Calculated properties

crystal  case  method  theoretical thin-slab band gap with surface states for the starting surface [eV]  highest occupied level of the slab relative to the vacuum level before the reaction [eV]  vacuum-aligned lowest empty level of the slab before the surface reaction [eV]  theoretical energy gap of the thin slab including surface states at the reaction's saddle point [eV]  theoretical post-reaction bandgap of the thin slab with surface states included and any volatile product desorbed [eV]  highest occupied orbital energy E_HOMO of the reacted slab (vacuum level at zero, any gaseous product desorbed) [eV]
(101) surface of α-cristobalite SiO2 with 4.9 Q³ silanols per nm²  reaction O-H* + SiH3(NiPr2) → O-SiH2(NiPr2)* + H2 (first ligand exchange), 1.63 nm² cell  HSE06-D3(BJ)//r2SCAN+rVV10  7.75  -9.20  -1.44  5.62  5.76  -6.65